Calculated properties

C_Si defect 0.5 Å beneath the Si/Ti-terminated (131) surface of C54 TiSi2, indexed with a < b < c | rev-vdW-DF2 (remark: a host atom moved far off its site) | vertical position of C above the clean surface's outermost atoms: -1.02 Å | off-site displacement of C: 0.48 Å | d_min(C–Si): 1.90 Å | d_min(C–Ti): 2.07 Å | atoms-in-molecules (AIM) charge of carbon: -1.79 e | maximum relaxation distance of any host atom: 1.25 Å